1. VMnTe3 (space group P21/m): r²SCAN+rVV10 max. atomic moment 4.02 μB, μ_0M_s 0.55 T, unsigned degree of spin polarisation at EF 92 %, ferromagnetic stabilization energy relative to the lowest competing magnetic order 33 meV per magnetic atom
2. Zr4Co2N (space group Fd-3m): r²SCAN max. atomic moment 1.32 μB, μ_0M_s 0.00 T, unsigned degree of spin polarisation at EF 0.00 %, ferromagnetic stabilization energy relative to the lowest competing magnetic order -48 meV per magnetic atom
3. ZnMnTi2O6 (space group R3): r²SCAN+U max. atomic moment 4.13 μB, μ_0M_s 0.00 T, ferromagnetic stabilization energy relative to the lowest competing magnetic order -6 meV per magnetic atom
4. AlZn3Ti4 (space group Pmmm): r²SCAN max. atomic moment 0.81 μB, μ_0M_s 0.00 T, unsigned degree of spin polarisation at EF 0.00 %, ferromagnetic stabilization energy relative to the lowest competing magnetic order -7 meV per magnetic atom